Within LAK ΔSCF on r²SCAN geometries, a Zn atom (neighbours O at 1.94, 2.03 and 2.03 Å; H at 1.65 Å; nearest metal In at 3.06 Å; 1.65 Å from the defect) at interstitial H (charge -1; as H on metal; nearest metals Zn at 1.7 Å, Zn at 1.7 Å, In at 3.0 Å, In at 3.2 Å and Ga at 3.3 Å) in a-InGaZnO (In:Ga:Zn = 3:1:2) (remark: not checked against measurements; a learned potential made the glass; the structure isn't a minimum in HSE06; usually not the lowest form at this charge; includes a lasting rearrangement of the glass; without the cell's charged background, about 0.2 eV higher per unit of positive charge) is found to have a zinc 2p core-level binding energy minus its mean value in the film without defects of 0.04 eV.

Within r²SCAN, the point defect N_O in anatase (TiO2) (charge state -1, C_2v symmetry) is found to have a mean N–Ti distance (defect N to 3 Ti neighbours) of 1.889 Å and a net μ_spin of 0 μ_B.

Within r²SCAN, a vacancy of Zr next to interstitial H in HfZrO4 (space group Pc) (polar orthorhombic phase, Hf and Zr in alternate (001) planes, charge -1, C1 symmetry, atom: the defect's O, with 1 O, 1 Zr and 2 Hf as neighbours) is found to have an Einstein frequency along the stiffest axis (all other atoms fixed) of 643 cm^-1, a ν̃_E (intermediate-stiffness axis, all other atoms fixed) of 503 cm^-1 and an Einstein wavenumber along the softest principal axis (all other atoms fixed) of 283 cm^-1.

The point defect Ta_C in 3C-SiC was studied in HSE06 (remark: spin-orbit coupling matters here, and is left out; less sure for a partly filled d or f shell), where its transition level (3+/+) above E_v equals 0.81 eV and its transition level (3+/+) below E_c equals 1.42 eV.

Within ωB97M-V/SMD//B3LYP-D4, Si nitride Si-N bond cleavage by HF + H3O⁺ (SiF3-NHSiH3 cluster, water as solvent) (reactants plus 3 explicit H2O, preformed etchant complex conc. 1 M, associative mechanism) (remark: this method missed its lab check) is found to have a complexation free energy at 25 °C (reactant complex minus separated reactants) of 24.7 kJ mol⁻¹, a free-energy difference at 25 °C (first intermediate, an adduct, minus separated reactants) of 22.5 kJ mol⁻¹ and a ΔG of the second intermediate vs. separated reactants (adduct, 25 °C) of -29.0 kJ mol⁻¹.

The reaction MoO2(acac)2 → C10H13MoO6* + H* (by C-H scission; MoO2(acac)2 = bis(acetylacetonato)dioxomolybdenum) at a full inhibitor layer of bis(dimethylamino)dimethylsilane (bound by SiMe2(NMe2)2 → SiC6H17N2* + ½ H2; 2.0 per nm²) on bare Mo(110) (1.54 nm² cell, gas at 10 Pa) was studied in transition-state theory on optB88-vdW//r²SCAN+rVV10 (remark: not checked against measurements; the inhibitors move aside, over an unknown barrier; with estimated vibrations), where its log10 of the fraction of impinging molecules that react at 250 °C equals -4.8.

The reaction Si-O + HBr → Si-Br + H-O of one molecule with one Si-O bond in porous organosilicate glass (SiCOH) with a CH3:Si ratio of 2:3 (Si27C18O45H54 model) (site selected as typical, Si–O distance 1.62 Å, first shell of 4 O for the attacked Si and 2 Si for the leaving O, Si–O–Si = 141°) was studied in r²SCAN on r²SCAN+rVV10 geometries (remark: barely checked against measurements; the glass is a bond-switching model; probably about 0.2 eV too low, to judge by coupled cluster on molecules), where its transition-state energy relative to the gas-phase molecule and pristine glass equals 1.42 eV and its energy barrier relative to the most stable pre-reaction complex at the bond equals 1.59 eV.

Within PBEsol, Mg-Ta co-doped wurtzite AlN with 16.7% Mg and 8.33% Ta on the cation sites ((0001) film, ε_xx = ε_yy = -3%, single SQS cell (Al36Mg8Ta4N48)) (remark: not checked against measurements) is found to have an a of 3.093 Å and a unit-cell edge c of 5.147 Å.

Within r²SCAN ΔSCF on r²SCAN+rVV10 geometries, a Cl atom (bonded to Mo; one of 2 alike) of intact adsorbed MoOCl4 on TiN(111) with a complete O monolayer at the would-be N positions and 1/3 ML of H bound to O (coverage = 1.08/nm2) (remark: its lab check passed, but had no case like this; an idealized termination; a bond of the surface opens; a charge-transfer final state, so the main line may lie higher) is found to have an E_B(Cl 2p3/2) (E_F = 0, calibrated to one experimental line) of 198.09 eV.

The point defect Se_O in B4 ZnO (charge +1, spin 1/2, about C1 symmetry, nucleus: O with 4 Zn at 1.92 to 2.00 Å, 3.28 Å from the atom with the most spin) was studied in HSE06 (remark: rough, as it's sensitive to the k-mesh), where its ¹⁷O A-tensor eigenvalue of smallest magnitude equals 0.86 MHz, its ¹⁷O A-tensor eigenvalue of intermediate magnitude equals 0.96 MHz, its largest-magnitude principal value of the ¹⁷O hyperfine tensor equals -19.2 MHz and its A_iso^core(¹⁷O) equals 5.62 MHz.

Within r²SCAN+rVV10, 1,2,4-triazole adsorbed on pristine Ru(0001) (1.01 nm² periodic slab model) is found to have a d_min(N_molecule–Ru_surface) of 2.12 Å, a d_min(C_molecule–Ru_surface) of 2.28 Å, a (d_ads − d_gas)/d_gas for the molecule's most stretched N-N bond of 8 % and a net Bader charge of the adsorbed molecule of -0.53 e.

The point defect Ti_C in C (space group Fd-3m, No. 227) (charge -1, spin 1/2, about D2d symmetry, nucleus: C with 4 C at 1.54 to 1.56 Å, 2.95 Å from the atom with the most spin, mean of 8 alike) was studied in PBEsol on HSE06 geometries, where its ¹³C Fermi contact term a equals 5.84 MHz, its b(¹³C) (where A∥ = a + 2b) equals 0.54 MHz and its net spin within the atom's Voronoi cell equals 0.005 electrons.

the reaction CH2CHCHC* → CHCHCHC* + H* on Al-terminated γ-TiAl(110) was studied in optB88-vdW//rev-vdW-DF2 (remark: the same calculation in rev-vdW-DF2 missed its lab check), where its E_TS − E_IS, with the adsorbed reactant as initial state equals 0.62 eV.

The reaction H(g) + Cl* → HCl(g) (abstraction by a radical) at a surface Si atom on chlorine-covered silicon (001)-2×1 surface with its in-plane lattice parameter changed by −3.0% (2.22 nm² simulation cell) was studied in RPBE//r²SCAN+rVV10 (remark: not checked against measurements), where its adsorption energy before reaction, E(adsorbed) − E(separated) equals 0.04 eV, its ΔE_rxn from the separated reactants to the separated products equals -0.78 eV, its reaction energy ΔE, separated reactants → adsorbed products (before desorption) equals -0.72 eV and its ΔE_des of the gaseous product equals -0.07 eV.

Within r²SCAN with semicore states, a Ga atom (bonded to 5 O at 1.83 to 2.21 Å) in amorphous InGaZnO4 with a low mass density of 4.75 g cm⁻³ (defect-free, melt-quenched sample 7) (remark: such values missed their lab check; a learned potential made the glass) is found to have a C_Q(⁷¹Ga) of -29.2 MHz.

Within rev-vdW-DF2, splitting of chemisorbed CH2CHCHC into adsorbed CHCHCHC and a hydrogen adatom on Al-terminated θ-CuAl2(001) (remark: this method missed its lab check) is found to have an E_TS − E_IS, with the adsorbed reactant as initial state of 1.37 eV.